First-principles data

Compound, Case, Functional, Remark, Result
"amorphous Si2N2O with NH2, OH and NH surface densities of 1.7, 3.4 and 3.4 nm⁻², respectively", "etch step (*NH)(*O)SiF2 + HCl(g) → (*O)SiClF2···*NH2 (HCl adding across the Si-N back bond; once the site has reacted with 1 HF), at the Si that starts bonded to F at 1.58, F at 1.60, O at 1.62 and N at 1.68 Å, 1.18 nm² cell", HSE06-D3(BJ)//r2SCAN+rVV10, "one patch of a glass that a learned potential made; one site of one small amorphous model; the surface is metastable, as it has a lower form", "calculated thin-slab energy gap before the reaction step, taking surface states into account 5.14 eV; E_HOMO (slab, before reaction, vs. vacuum) -6.16 eV; lowest unoccupied orbital energy of the initial slab on the absolute vacuum scale -1.03 eV"
"H-Si(100) surface (2×1, 1 H on each dimer atom)", "etch step (*Si)2(*SiH)SiF + HF(g) + H2O(g) → (*Si)2SiF2 + *SiH2 + H2O(g) (HF breaking the Si-Si dimer bond, with H2O as the proton's relay; biaxially strained by +2%), 1.23 nm² cell", HSE06-D3(BJ)//r2SCAN+rVV10, "its k-points omit Γ, so the gap may be too wide; the saddle covers only part of the step", "calculated gap between the highest occupied and lowest unoccupied levels of the thin slab at the TS, including surface states 1.81 eV"
amorphous Si3N4 with NH2 and NH surface densities of 4.3 and 4.3 nm⁻², "etch step (*N)2Si(OH)2 + H2O(g) → (*N)Si(OH)3 + *NH (H2O breaking the Si-N back bond; once the site has reacted with 1 H2O), at the Si that starts bonded to O at 1.63, O at 1.66, N at 1.75 and N at 1.79 Å, whose 1.75 Å bond breaks, 1.16 nm² cell", HSE06-D3(BJ)//r2SCAN+rVV10, "one patch of a glass that a learned potential made; one site of one small amorphous model; the surface is metastable, as it has a lower form", "calculated thin-slab energy gap before the reaction step, taking surface states into account 4.63 eV; E_HOMO (slab, before reaction, vs. vacuum) -5.60 eV; lowest unoccupied orbital energy of the initial slab on the absolute vacuum scale -0.97 eV; calculated gap between the highest occupied and lowest unoccupied levels of the thin slab at the TS, including surface states 4.67 eV"
non-crystalline HfO2 with an adsorbate-free surface, "reaction SiMe3(NMe2) → SiMe3* + NMe2* (dissociative adsorption), 1.19 nm² cell", HSE06-D3(BJ)//r2SCAN+rVV10, one patch of a glass that a learned potential made, calculated E_LUMO − E_HOMO of the thin slab before the step (surface states counted) 5.28 eV; pre-reaction HOMO level of the slab relative to E_vac -7.80 eV; position of the initial slab's lowest empty electronic state relative to E_vac -2.52 eV; calculated HOMO–LUMO gap of the thin slab with adsorbed reaction products (including surface states) 3.62 eV
"clean Si(001)-2×1, with its top layer of Ge", "reaction InCH3(g) → InCH3* (adsorption of a growth species), 2.36 nm² cell", HSE06-D3(BJ)//r2SCAN+rVV10, "its k-points omit Γ, so the gap may be too wide", "calculated gap of the thin slab with its surface states (before adsorption) 1.27 eV; highest occupied level of the slab (before adsorption, relative to vacuum) -5.49 eV; lowest unoccupied level of the slab (before adsorption, relative to vacuum) -4.22 eV; calculated gap of the thin slab with its surface states (with the molecule adsorbed) 1.21 eV; highest occupied level of the slab (with the molecule adsorbed, relative to vacuum) -5.19 eV; lowest unoccupied level of the slab (with the molecule adsorbed, relative to vacuum) -3.98 eV"
single-silanol-terminated (101) surface of α-cristobalite SiO2 with a hydroxyl density of 4.9 nm⁻², "etch step (*O)2SiCl2 + HF(g) → (*O)SiCl2F + *OH (HF breaking the Si-O back bond; once the site has reacted with 1 HCl), 1.63 nm² cell", HSE06-D3(BJ)//r2SCAN+rVV10, -, "calculated thin-slab energy gap before the reaction step, taking surface states into account 7.56 eV; E_HOMO (slab, before reaction, vs. vacuum) -8.98 eV; lowest unoccupied orbital energy of the initial slab on the absolute vacuum scale -1.42 eV; calculated gap between the highest occupied and lowest unoccupied levels of the thin slab at the TS, including surface states 7.40 eV; calculated HOMO–LUMO gap of the thin slab with the reaction products adsorbed, including surface states 7.58 eV"
"fluorinated α-Al2O3(1-102), with 8.2 terminal F and 8.2 bridging F per nm²", "etch step *AlF3 + HCl(g) → *AlF3-Cl + H (on 1 O) (HCl splitting its H-Cl bond), 1.22 nm² cell", HSE06-D3(BJ)//r2SCAN+rVV10, "the saddle covers only a later part of the step; the surface is metastable, as it has a lower form", "calculated gap between the highest occupied and lowest unoccupied levels of the thin slab at the TS, including surface states 7.38 eV"
H-terminated Ge(110) (one H per surface Ge atom), "etch step (*Ge)(*GeH)2GeH + HF(g) + H2O(g) → (*Ge)(*GeH)GeHF + *GeH2 + H2O(g) (HF breaking the Ge-Ge chain bond, with H2O as the proton's relay), 1.36 nm² cell", HSE06-D3(BJ)//r2SCAN+rVV10, "its k-points omit Γ, so the gap may be too wide", "calculated thin-slab energy gap before the reaction step, taking surface states into account 2.47 eV; E_HOMO (slab, before reaction, vs. vacuum) -5.13 eV; lowest unoccupied orbital energy of the initial slab on the absolute vacuum scale -2.66 eV; calculated gap between the highest occupied and lowest unoccupied levels of the thin slab at the TS, including surface states 2.12 eV; calculated thin-slab band gap including surface states after the reaction step and removal of any gaseous product 2.44 eV; highest occupied energy level of the slab relative to vacuum after the reaction step and removal of any gaseous product -5.30 eV"
adsorbate-free AlN(11-20), "neutral C atom on N's site, 1.07 nm² cell", HSE06-D3(BJ)//r2SCAN+rVV10, "its k-points omit Γ, so the gap may be too wide", "calculated gap of the thin slab with its surface states (with C in the fifth atomic layer) 1.74 eV; highest occupied level of the slab (with C in the fifth atomic layer, relative to vacuum) -6.31 eV; lowest unoccupied level of the slab (with C in the fifth atomic layer, relative to vacuum) -4.57 eV"
"clean Si(001)-2×1, with its top layer of Sb", "reaction Sn (adatom) + Sb (top layer) → Sn (top layer) + Sb (adatom) (incorporation of an adatom), 2.36 nm² cell", HSE06-D3(BJ)//r2SCAN+rVV10, "includes a rearrangement of the surface; its k-points omit Γ, so the gap may be too wide", "calculated gap of the thin slab with its surface states (with Sn as an adatom) 1.32 eV; highest occupied level of the slab (with Sn as an adatom, relative to vacuum) -5.25 eV; lowest unoccupied level of the slab (with Sn as an adatom, relative to vacuum) -3.93 eV; calculated gap of the thin slab with its surface states (with Sn in the top layer, and the Sb atom that it displaced as an adatom nearby) 1.20 eV; highest occupied level of the slab (with Sn in the top layer, and the Sb atom that it displaced as an adatom nearby, relative to vacuum) -5.32 eV; lowest unoccupied level of the slab (with Sn in the top layer, and the Sb atom that it displaced as an adatom nearby, relative to vacuum) -4.12 eV"
"(OH + H)/GaN(10-10) (1 OH per top Ga site, 1 H per top N site)", "etch step *Ga + *OH + HCl(g) + H2O(g) → *Ga-Cl + H2O(g) + H2O(g) (HCl turning OH into H2O, with H2O as the proton's relay), 0.99 nm² cell", r2SCAN+rVV10, -, "calculated thin-slab energy gap before the reaction step, taking surface states into account 2.88 eV; calculated gap between the highest occupied and lowest unoccupied levels of the thin slab at the TS, including surface states 2.87 eV; calculated thin-slab band gap including surface states after the reaction step and removal of any gaseous product 2.89 eV"
bare (100) surface of MgO, "etch step *OH + *OH → *O + H2O(g) (H2O forming from OH and a neighbouring OH; once the site has reacted with 2 HF), 1.41 nm² cell", r2SCAN+rVV10, -, calculated thin-slab band gap including surface states after the reaction step and removal of any gaseous product 3.73 eV
AlN(10-10) surface with one terminal Al-F bond per top-layer Al and one terminal N-H bond per top-layer N, "etch step *AlF + HF(g) → *AlF-F + H (on 1 N) (HF splitting its H-F bond), 0.93 nm² cell", HSE06-D3(BJ)//r2SCAN+rVV10, the saddle covers only a later part of the step, "calculated gap between the highest occupied and lowest unoccupied levels of the thin slab at the TS, including surface states 6.02 eV"
"clean Si(001)-2×1, strained by −1.5% in its plane", "neutral C atom on Si's site, 2.29 nm² cell", r2SCAN+rVV10, "its k-points omit Γ, so the gap may be too wide", calculated gap of the thin slab with its surface states (with C in the third atomic layer (between the dimer rows)) 0.60 eV; calculated gap of the thin slab with its surface states (with C in the third atomic layer (under a dimer row)) 0.64 eV
fluorinated bixbyite In2O3(111) at a bridging F coverage of 3.4 nm⁻², "etch step *InF2 + HCl(g) → *InF2-Cl + H (on 1 O) (HCl splitting its H-Cl bond), 1.78 nm² cell", HSE06-D3(BJ)//r2SCAN+rVV10, -, "calculated thin-slab energy gap before the reaction step, taking surface states into account 2.70 eV; E_HOMO (slab, before reaction, vs. vacuum) -7.98 eV; lowest unoccupied orbital energy of the initial slab on the absolute vacuum scale -5.27 eV; calculated HOMO–LUMO gap of the thin slab with the reaction products adsorbed, including surface states 2.73 eV"